{"compound": "Hf2NiFeO6", "space_group": "No. 146", "system": "+1.5% biaxial strain in the (0001) plane", "method": "SevenNet-0 (machine-learned potential)", "strain energy [meV atom⁻¹]": 4.114, "average of the two in-plane principal stresses (tension taken as positive) [GPa]": 3.712}